First-principles data

Calculations on tetragonal LaAcCuO4 in I4mm with r²SCAN yield a formation energy relative to the convex hull of 17 meV per atom, an atomization energy per atom of 6.08 eV per atom, a ρ_calc of 8.34 g cm⁻³ and a formation energy E_f calculated with spin–orbit coupling (SOC) of -2.832 eV per atom.